Calculated properties

In3AlN2As2 (space group Pm)
functional: DFT (PBEsol)
DOS within ~0.4 eV of E$_F$: 0.125 states/eV per atom

In4NP3, (11-20) film, about 10 Å thick, with Sb for the outermost P
functional: vdW-DF3-opt1
calculated direct band gap: 0.511 eV

Au2CuSn3 (space group Cmcm)
functional: r²SCAN+SOC
remark: doubtful: it includes the strain energy of another functional's geometry
formation enthalpy: -0.1 eV atom⁻¹

Ti$_3$RhPt$_2$ (space group P4/mmm)
functional: vdW-DF3-opt1
volume per atom: 15 Å³/atom

TaNbCo$_3$Al$_3$ (space group P4mm), Ru atom occupying a Co lattice site (Ru$_{\mathrm{Co}}$) (next to 4 Al, 4 Co and 4 Ta), 1/12 substitution
functional: r2SCAN meta-GGA
DOS within ~0.4 eV of E$_F$: 0.593 states/eV per atom
spin polarisation in the vicinity of the Fermi level: -5.79 %
net spin magnetization integrated over the cell: 12.62 Bohr magnetons
highest spin magnetic moment among all atomic sites: 1.509 Bohr magnetons

PdAu$_{12}$Ag$_3$ (space group P4/mmm), neutral antisite Au on the Ag sublattice (Au$_{\mathrm{Ag}}$) (site 2 of 2), pure-element reservoirs, 32-atom supercell
functional: HSE06 hybrid DFT
remark: doubtful: it includes the strain energy of another functional's geometry
defect formation enthalpy ΔH$_f$: 0.2 eV

WMoSi$_2$ (space group P4mm), Ta atom occupying a Mo lattice site (Ta$_{\mathrm{Mo}}$), 1/8 substitution
functional: HSE06 hybrid DFT
remark: doubtful: it includes the strain energy of another functional's geometry
substitution energy E$_{sub}$: 0.1 eV

TiPdIn (space group P63/mmc)
functional: optB88-vdW
DOS within ~0.4 eV of E$_F$: 0.770 states/eV per atom

Al$_5$As$_2$Sb$_3$(11$\bar{2}$0) slab (space group R3m), 4.2-Å-thick slab
functional: r2SCAN meta-GGA
calculated E$_g$: 1.9 eV

ScZr$_5$Ru$_4$ (space group P4/mmm)
functional: PET-OMat-S (machine-learned potential)
Voigt–Reuss–Hill shear modulus: 56.14 GPa
polycrystalline Young's modulus (Hill): 145.6 GPa
elastic constant C$_{11}$: 269.8 GPa
elastic constant C$_{12}$: 77.45 GPa
elastic constant C$_{13}$: 75.68 GPa
elastic constant C$_{33}$: 135.4 GPa

InGa$_4$NAs$_4$ (space group R3m), Cd atom occupying a Ga lattice site (Cd$_{\mathrm{Ga}}$) (site 1 of 4), 1/16 substitution
functional: PET-OMat-S (machine-learned potential)
substitution energy E$_{sub}$: 1.1 eV

Y2Sc4Sn3O2 (space group I4/mmm), As substituting for Sn (8-fold site), 1 in 9
functional: DFT (PBEsol)
remark: doubtful: it relaxed to a cell whose proportions differ from the given one's by over 8%
DOS within ~0.4 eV of E$_F$: 0.536 states/eV per atom

Ga$_5$AlSn (space group P4/mmm), In atom occupying a Sn lattice site (In$_{\mathrm{Sn}}$), 1/4 substitution
functional: DFT-LDA
remark: doubtful: it includes the strain energy of another functional's geometry
substitution energy E$_{sub}$: -0.1 eV

alpha-WC, Si atom occupying a C lattice site (Si$_{\mathrm{C}}$), with 12.5% silicon
functional: DFT (PBEsol)
DOS within ~0.4 eV of E$_F$: 0.204 states/eV per atom

Ca$_3$Mg$_2$In$_3$(010) slab (space group Immm), 12.3-Å-thick slab
functional: r2SCAN meta-GGA
DOS within ~0.2 eV of E$_F$: 0.577 states/eV per atom

orthorhombic Cu2GeSe3 (space group Imm2), Zn substituting for Cu, 25% Zn
functional: HSE06 hybrid DFT
DOS within ~0.4 eV of E$_F$: 0.092 states/eV per atom